With r2SCAN, we obtain for S$_\text{i}$ migration in TaN (tantalum nitride) (space group P$\bar{6}$2m) (at rest S takes a site of N and pushes that atom out, at the highest saddle for diffusion in three dimensions, S next to 5 Ta and 4 N, host N displaced off the lattice sites) a lowest of the three local vibrational mode energies of S (host atoms fixed) of 30 meV, an intermediate ħω of the three localized S modes in a rigid host lattice of 62 meV and a highest of the three localised-mode energies of sulfur (frozen host) of 76 meV.
With HSE06 ΔSCF on r2SCAN+rVV10 geometries, we obtain for a C atom (bonded to H and 2 C) of intact adsorbed hexafluoroacetylacetone (enol) on amine-functionalized monoclinic HfO$_{2}$(001) bearing 3.8 bridging NH$_{2}$ and 3.8 bridging OH groups per square nanometer (coverage 0.95 per nm²) (remark: not checked against measurements; the surface is metastable, as it has a lower form; at best metastable, as a reacted form is lower; a bond of the surface opens) a C 1s binding energy shift vs. C bound to H and 2 C in gaseous hexafluoroacetylacetone of -2.73 eV.
With transition-state theory with Eckart tunneling on PW6B95-D3(BJ)//ωB97X-D3(BJ), we obtain for the gas-phase abstraction Ti(N(CH3)2)2Cl2 + SiCl3 → Ti(N(CH3)2)2Cl + SiCl4 (remark: not checked against measurements; overstated, as the saddle lies below the reactants) a log10 of the high-pressure-limit rate constant (cm³ molecule⁻¹ s⁻¹) at 100 °C of -15.4, a log10 of the high-pressure-limit rate constant (cm³ molecule⁻¹ s⁻¹) at 200 °C of -15.6, a log10 of the high-pressure-limit rate constant (cm³ molecule⁻¹ s⁻¹) at 300 °C of -15.7 and a log10 of the high-pressure-limit rate constant (cm³ molecule⁻¹ s⁻¹) at 400 °C of -15.8.
Calculations on an In atom (bonded to 5 O; 3.88 Å from the defect) at an O vacancy (charge 0; the missing O was bonded to 4 In; nearest metals In at 1.7 Å, In at 2.1 Å, In at 2.1 Å, In at 2.3 Å and Ga at 3.3 Å) in amorphous 3:2:1 indium-gallium-zinc oxide with HSE06 on r2SCAN geometries (remark: such values missed their lab check, which had only other elements; a learned potential made the glass) yield a C_Q(¹¹⁵In) of 280 MHz.
With r2SCAN, we obtain for an O atom (bonded to 3 Ga and 1 Zn; 3.63 Å from the defect) at an O vacancy (charge 0; the missing O was bonded to 2 Ga and 2 Zn; nearest metals Ga at 1.3 Å, Zn at 1.8 Å, Zn at 2.0 Å, Ga at 2.4 Å and Ga at 3.2 Å) in amorphous In-Ga-Zn oxide (In:Ga:Zn = 1:2:1) (remark: such values missed their lab check; a learned potential made the glass; includes a lasting rearrangement of the glass) a ¹⁷O quadrupolar coupling constant C_Q of 3.46 MHz and a quadrupole asymmetry parameter η of 0.53.
With r2SCAN, we obtain for a Ga atom (bonded to 5 O; to 4 O without the defect; 2.43 Å from the defect) at interstitial H (charge -1; as a hydroxyl; nearest metals Ga at 2.4 Å, Ga at 2.4 Å, Ga at 2.7 Å, Zn at 2.8 Å and Ga at 3.1 Å) in amorphous Ga-Zn oxide (Ga:Zn = 2:1) (remark: not checked against measurements; a learned potential made the glass; metals trap two of the electrons; includes a lasting rearrangement of the glass; without the cell's charged background, about 0.2 eV higher per unit of positive charge; with the core hole its sign may differ) a Ga 1s binding energy shift in the initial-state approximation, relative to the Ga mean in the pristine film of 0.42 eV and an initial-state contribution to the Ga 1s binding energy shift, referenced to the same atom with no defect present of 0.16 eV.
With PBEsol, we obtain for the band of the O-H stretch of weakly hydrogen-bonded OH bonded to Si (one mode per cell) at the reacting site after the step O-H* + SiMe3(NC4H8) → O-SiMe2(NC4H8)* + CH4 on α-cristobalite SiO2(101) with 4.9 single silanols per nm² (1.6 nm² cell) (remark: such values missed their lab check in r2SCAN+rVV10; the product may have lower forms) a harmonic frequency ω of 3544 cm-1.
With rev-vdW-DF2, we obtain for the reaction Ni(PF3)4(g) + SiH3Cl(g) → NiSi(s) + 4 PF3(g) + H2(g) + HCl(g) (remark: this method missed its lab check, putting depositions too far uphill) a ZPE-uncorrected reaction energy (electronic energies only) of 1.45 eV, a reaction free energy at 200 °C with each gas at 1 bar of -1.64 eV, a reaction free energy at 300 °C with each gas at 1 bar of -2.21 eV and a reaction free energy at 400 °C with each gas at 1 bar of -2.79 eV.
With HSE06, we obtain for a V_O filled by one H in amorphous In-Zn-O, In:Zn = 1:5 (remark: a learned potential made the glass; not checked against measurements; leaves out levels buried in the valence band; some of its traps are shallow in r2SCAN, and may ionise in a larger cell) a site-to-site spread (SD) of the occupied defect Kohn-Sham eigenvalue, charge state -1 of 0.41 eV.
With RPBE on rescaled r2SCAN geometries, we obtain for an interstitial chlorine atom (Cl$_\text{i}$) in HfN (hafnium nitride) (space group Fm$\bar{3}$m) (Cl takes a site of N and pushes that atom out, under 1 bar each of HCl and H2, if no compound forms) (remark: not checked against measurements; the small cell strains the interstitial, raising its energy) a log10 of the chlorine solubility (atoms per host atom) at 100 °C of -117.6, a log10 of the chlorine solubility (atoms per host atom) at 400 °C of -67.4 and a log10 of the chlorine solubility (atoms per host atom) at 800 °C of -44.0.
Calculations on AlH2(Me-amd) adsorbed on Al/Cu-terminated θ-CuAl2(101) (Me-amd: N,N'-dimethylacetamidinate) with rev-vdW-DF2 (remark: this method missed its lab check) yield an E$_{ads}$ (negative if bound) of -1.60 eV and a formation energy (reference phases: Al(s), CH$_{4}$(g), NH$_{3}$(g), H$_{2}$(g)) of 2.51 eV.
Calculations on the reaction ScCp3* → ScCp2* + (Cp)* on Al/Sc-terminated Al3Sc(111) precovered with 2.5 CH3CH(CH2)CH3 per nm² (2.03 nm² cell) with RPBE//rev-vdW-DF2 (remark: the barrier may be too high, as the path starts above the reactants' lowest state; only an estimate, as no saddle converged; the reactant is unbound in this method, so this means little) yield an intrinsic activation energy of the surface step, from the adsorbed reactant of 1.30 eV.
Calculations on a V_O filled by one H in amorphous In-Sc-O, In:Sc = 5:1 (charge -1, with H bonded to In at 1.82 Å, In at 2.07 Å, and 2.30 Å from the nearest O) with r2SCAN (remark: a learned potential made the glass; this method's wavenumbers just missed their lab check) yield a top harmonic frequency among the H vibrations of 1518 cm-1 and a QTAIM charge of H of -0.46 e.
With r2SCAN+rVV10, we obtain for Hf$_{0.75}$Zr$_{0.25}$O$_{2}$ in the tetragonal P42/nmc phase with 6.25% titanium substitution on the cation sublattice (stress-free, one quasi-random Hf23Zr7Ti2O64 cell) (remark: this method missed its lab check) a total energy difference with respect to the polar Pca2_1 polymorph of 51.5 meV per formula unit.
Calculations on the yttrium–vacancy complex (Y$_\text{Zr}$–v$_\text{O}$) in monoclinic zirconia (space group P2$_{1}$/c) (charge 0, spin 1/2, on the O site with 3 Zr at a mean 2.09 Å, about C1 symmetry, nucleus: Zr with 7 O at 2.06 to 2.27 Å, 3.4 Å from the atom with the most spin) with DD-PBE0 on HSE06 geometries (remark: not checked against measurements) yield a ⁹¹Zr quadrupole coupling constant C$_{Q}$ of -27.0 MHz.
Calculations on I-precovered Mo(110) (5.3 I per nm²) with adsorbed Zn(C$_{2}$H$_{5}$)$_{2}$ (1.12 nm² cell) with optB88-vdW//rev-vdW-DF2 (remark: the same calculation in rev-vdW-DF2 missed its lab check on clean surfaces; an adsorbed state may be short-lived; it may split as it lands) yield an adsorption energy relative to that on the clean surface (positive = destabilized) of 0.80 eV.